Simulation summary

[r2SCAN+U] nickel(II) pyrophosphate (C2/c): bulk modulus = 127 GPa